First-principles data

At the r2SCAN+rVV10, without spin-orbit coupling, averaged at 300 K, over all directions level, Cd<sub>2</sub>MgSe<sub>2</sub>S in Cmc2<sub>1</sub> shows a mean hole mass of 1.35 mₑ.
At the DD-RSH-CAM with spin-orbit coupling level, CsAsSe2 in P21/c shows a theoretical excess of the least direct gap over the band gap by DD-RSH-CAM of 0.00 eV.
According to r2SCANh, In<sub>6</sub>Bi<sub>17</sub>SbO<sub>36</sub> in P1 has an energy of formation of -1.33 eV/atom.
According to DFT (r2SCAN), LiCo2Ge in Fm-3m has a bulk modulus of 131 GPa.